First-principles data

Calculations on a free-standing (001) slab of monoclinic (P21/c) ZrO$_{2}$ with 6 cation layers (ε$_{xx}$ = ε$_{yy}$ = -3%, clean slab) with LDA on r2SCAN+rVV10 geometries (remark: not checked against measurements) yield a surface energy (mean of both faces, relative to the equally strained crystal) of 1.70 J/m2, an energy relative to the bulk monoclinic (P21/c) phase without strain of 487.9 meV per cation, an energy of the equally strained crystal that it was cut from relative to the bulk monoclinic (P21/c) phase without strain of 40.2 meV per cation and a magnitude of the difference between its faces' vacuum levels of 0.00 eV.

With r2SCAN+rVV10//rev-vdW-DF2, we obtain for the orthorhombic Rh$_{2}$Si (110) surface (Pnma) (outer planes as cut: Rh/Si/Si/Rh at depths of 0.0/0.2/0.4/0.6 Å, axes: 5.5 × 3.9 × 7.4 Å) (remark: not checked against measurements) a surface energy (at mid-range chemical potentials) of 2.57 J/m2.

Calculations on a free-standing (011) film of 12 cation layers cut from polar orthorhombic (Pca21) Hf0.5Zr0.5O2 (polar axis c, Hf and Zr in alternate planes, 1×2 cell, with 1 × (O²⁻ added on the positive face and O²⁻ taken off on the negative face) per 75 Å² cell) with PBEsol on r2SCAN+rVV10 geometries (remark: not checked against measurements) yield a surface energy (mean of both faces) of 1.53 J/m2, an energy relative to the bulk monoclinic (P21/c) phase of 354.3 meV per cation, an energy of the crystal that it was cut from relative to the bulk monoclinic (P21/c) phase of 55.2 meV per cation and a vacuum level at the polarization's positive face minus that at its negative face of -0.02 eV.

With PBEsol on r2SCAN+rVV10 geometries, we obtain for a freestanding anatase-phase (I41/amd) TiO$_{2}$ nanosheet with (101) faces and 4 cation layers (2×1 cell, with 2 × (O replaced by 2 F) on each face per 39 Å² cell) (remark: not checked against measurements) a surface energy (mean of both faces, relative to the crystal and free HF and H2O at 0 K) of -0.52 J/m2, an energy change from the bare film (per O replaced by 2 F, taking up HF and giving off H2O, negative if favorable) of -1.335 eV and a magnitude of the difference between its faces' vacuum levels of 0.00 eV.

Calculations on a free-standing (111) slab of monoclinic (P21/c) HfO$_{2}$ with 5 cation layers (6 H$_{2}$O adsorbed on each surface per 49 Å² cell) with one-shot HSE06 on r2SCAN+rVV10 orbitals and geometries (remark: the same calculation in r2SCAN+rVV10 missed its lab check) yield a surface energy (mean of both faces, relative to the crystal and free H2O at 0 K) of -0.43 J/m2 and an energy change from the bare film (per H2O taken up, negative if favorable) of -0.901 eV.

Calculations on the (211) surface of Mo3Al (Pm-3n) (outer planes as cut: Mo2/Al2Mo2/Mo2/Mo2 at depths of 0.0/0.5/1.0/2.0 Å) with r2SCAN+rVV10//rev-vdW-DF2 (remark: not checked against measurements) yield a surface energy of 3.39 J/m2.

Calculations on a free-standing (100) film of 6 cation layers cut from rutile (P42/mnm) SnO2 (2×1 cell, with 1 × (O replaced by 2 F) on each face per 30 Å² cell) with r2SCAN+rVV10 (remark: not checked against measurements) yield a surface energy (mean of both faces, relative to the crystal and free HF and H2O at 0 K) of 0.85 J/m2, an energy relative to the bulk rutile (P42/mnm) phase and free HF and H2O at 0 K of 269.5 meV per cation, an energy change from the bare film (per O replaced by 2 F, taking up HF and giving off H2O, negative if favorable) of -1.574 eV, a magnitude of the difference between its faces' vacuum levels of 0.00 eV and a change in ionisation energy from the bare film (from the bulk band edge, mean of both faces) of 0.74 eV.

With RPBE on rescaled PBEsol geometries, we obtain for the cubic platinum (557) surface (Fm$\bar{3}$m) (non-reconstructed, misoriented from the (111) plane) (remark: not checked against measurements) a surface energy of 1.36 J/m2. When Pt (Fm-3m) is measured, the mean surface energy is 2.28 J/m² (at the melting point).

With r2SCAN+rVV10, we obtain for a free-standing wurtzite (P6_3mc) AlN(10$\bar{1}$0) slab with 6 cation layers (2×1 slab model with a 31 Å² cross section, 1 NH$_{3}$ added to each of its two faces) (remark: not checked against measurements) a surface energy (mean of both faces, relative to the crystal and free NH3 at 0 K) of 1.26 J/m2, an energy relative to the bulk wurtzite (P63mc) phase and free NH3 at 0 K of 201.9 meV per cation and an energy change from the bare film (per NH3 taken up, negative if favorable) of -2.663 eV.

Calculations on a (110)-cut slab of alpha-PbO$_{2}$-type GeO$_{2}$ (Pbcn) with 4 cationic layers and vacuum on both sides (indices based on a 4.3 × 5.3 × 4.8 Å unit cell, bare surfaces) with one-shot HSE06 on r2SCAN+rVV10 orbitals and geometries (remark: not checked against measurements) yield a surface energy (mean of both faces) of 1.29 J/m2, an energy relative to the bulk rutile (P42/mnm) phase of 444.8 meV per cation and an energy of the crystal that it was cut from relative to the bulk rutile (P42/mnm) phase of 115 meV per cation.

With LDA on rescaled PBEsol geometries, we obtain for the (3 -1 1) surface of TiN (Fm-3m) (unreconstructed, vicinal to (100), lowest-energy edge termination in PBEsol at midway chemical potentials, whose least coordinated atom is N with 3 neighbours, with 0.5 more N atoms per period than the crystal and its terraces would have) (remark: not checked against measurements) a surface energy (chemical potentials midway between the pure elements' limits) of 2.93 J/m2.

With r2SCAN+rVV10//rev-vdW-DF2, we obtain for the orthorhombic iridium monosilicide (111) surface (Pnma) (outer planes as cut: Si/Ir/Si2/Ir at depths of 0.0/0.2/0.3/0.5 Å, axes: 5.6 × 3.3 × 6.3 Å) (remark: not checked against measurements) a surface energy (at mid-range chemical potentials) of 2.06 J/m2.

Calculations on the tetragonal copper dialuminide (001) surface (I4/mcm) (outer planes as cut: Cu2/Al4/Cu2/Al4 at depths of 0.0/1.2/2.4/3.7 Å, axes: 6.0 × 6.0 × 4.9 Å) with optB88-vdW//rev-vdW-DF2 (remark: not checked against measurements) yield a surface energy (at mid-range chemical potentials) of 1.76 J/m2.

Calculations on a free-standing (0001) film of 6 cation layers cut from layered hexagonal (P63/mmc) ZnO (indices based on a 3.4 × 3.4 × 4.4 Å unit cell, bare surfaces) with one-shot HSE06 on r2SCAN+rVV10 orbitals and geometries (remark: not checked against measurements) yield a surface energy (mean of both faces) of 0.38 J/m2, an energy relative to the bulk wurtzite (P63mc) phase of 209.5 meV per cation and an energy of the crystal that it was cut from relative to the bulk wurtzite (P63mc) phase of 130.2 meV per cation.

Calculations on a free-standing wurtzite (P6_3mc) GaN(10$\bar{1}$0) slab with 6 cation layers (2×1 slab model with a 33 Å² cross section, 1 H$_{2}$O added to each of its two faces) with PBEsol on r2SCAN+rVV10 geometries (remark: the same calculation in r2SCAN+rVV10 missed its lab check) yield a surface energy (mean of both faces, relative to the crystal and free H2O at 0 K) of 0.63 J/m2 and an energy change from the bare film (per H2O taken up, negative if favorable) of -2.347 eV.

With rev-vdW-DF2, we obtain for the hexagonal pentatitanium trisilicide (10$\bar{1}$0) surface (P6$_{3}$/mcm) (outer planes as cut: Ti2/Ti2/Si2/Si2 at depths of 0.0/0.5/0.9/2.3 Å) (remark: not checked against measurements) a surface energy (at mid-range chemical potentials) of 2.61 J/m2, a surface energy (Si-poor limit) of 2.52 J/m2 and a surface energy (Si-rich limit) of 2.70 J/m2.

Calculations on the cubic platinum dialuminide (331) surface (Fm$\bar{3}$m) (outer planes as cut: Pt/Al/Al/Pt at depths of 0.0/0.3/1.0/1.4 Å) with optB88-vdW//rev-vdW-DF2 (remark: not checked against measurements) yield a surface energy (at mid-range chemical potentials) of 1.75 J/m2.

Calculations on the trigonal Ni$_{2}$Al$_{3}$ (10$\bar{1}$2) surface (P$\bar{3}$m1) (outer planes as cut: AlNi/AlNi/Al/AlNi at depths of 0.0/0.5/1.3/2.0 Å, axes: 4.0 × 4.0 × 4.9 Å) with r2SCAN+rVV10//rev-vdW-DF2 (remark: not checked against measurements) yield a surface energy (at mid-range chemical potentials) of 2.97 J/m2.

With RPBE//rev-vdW-DF2, we obtain for the monoclinic CuAl (201) surface (C2/m) (outer planes as cut: Cu2/Cu/AlCu/Al at depths of 0.0/0.1/0.7/0.8 Å, axes: 12.1 × 4.1 × 6.9 Å) (remark: not checked against measurements) a surface energy (at mid-range chemical potentials) of 1.57 J/m2.

Calculations on a free-standing (-201) film of 6 cation layers cut from θ (C2/m) Al2O3 (indexed on a 11.8 × 2.9 × 5.6 Å cell, bare) with one-shot HSE06 on r2SCAN+rVV10 orbitals and geometries (remark: not checked against measurements) yield a surface energy (mean of both faces) of 1.26 J/m2, an energy relative to the bulk α (corundum, R-3c) phase of 313.8 meV per cation and an energy of the crystal that it was cut from relative to the bulk α (corundum, R-3c) phase of 45.1 meV per cation.

Calculations on the cubic molybdenum (501) surface (Im$\bar{3}$m) (non-reconstructed, misoriented from the (100) plane) with GGA-PBEsol (remark: not checked against measurements) yield a surface energy of 3.55 J/m2. Measurements on Mo (Im-3m) find a mean surface energy of 2.6 J/m².

With LDA on rescaled PBEsol geometries, we obtain for the crystal surface cut parallel to the (3 2 $\bar{1}$) plane of cubic ruthenium aluminide (Pm$\bar{3}$m) (non-reconstructed, misoriented from the (110) plane) (remark: not checked against measurements) a surface energy of 2.89 J/m2.

With r2SCAN+rVV10, we obtain for a β-Ga$_{2}$O$_{3}$(010) slab in vacuum (10 cation layers, bulk space group C2/m) (clean surfaces, biaxial strain ε = -2%, indices of the 12.2 × 3.0 × 5.8 Å bulk cell) (remark: not checked against measurements) a surface energy (mean of both faces, relative to the equally strained crystal) of 2.00 J/m2, an energy relative to the bulk β (C2/m) phase without strain of 437.9 meV per cation, an energy of the equally strained crystal that it was cut from relative to the bulk β (C2/m) phase without strain of 23.4 meV per cation and a magnitude of the difference between its faces' vacuum levels of 0.00 eV.

Calculations on the 10-cation-layer free-standing (110) slab of NaCl-type MgO (Fm-3m) (2×2 slab model with a 50 Å² cross section, 5 HF added to each of its two faces) with r2SCAN on r2SCAN+rVV10 geometries (remark: not checked against measurements) yield a surface energy (mean of both faces, relative to the crystal and free HF at 0 K) of -1.80 J/m2, an energy relative to the bulk rock salt (Fm-3m) phase and free HF at 0 K of -277.9 meV per cation and an energy change from the bare film (per HF taken up, negative if favorable) of -2.670 eV.